{"formula": "NbWTa₂S₃Te₃Se₂", "sg": "P3m1, no. 156", "case": "biaxial ε_∥ = -2%, (0001) plane", "xc": "rVV10", "theoretical bandgap [eV]": 0.00}
{"formula": "GaCdInO₄", "sg": "R3m, no. 160", "case": "external pressure of 7.5 GPa", "xc": "DFT-PBEsol", "theoretical bandgap [eV]": 0.81}
{"formula": "Ga2SeS", "case": "sheet, -1% uniaxial strain along a shortest lattice vector", "xc": "revTPSS", "theoretical bandgap [eV]": 2.29}
{"formula": "BaTe₃", "sg": "P4̄2₁m, no. 113", "case": "+2.4% strain along [100], no Poisson relaxation", "xc": "DFT-r2SCAN", "theoretical bandgap [eV]": 0.92}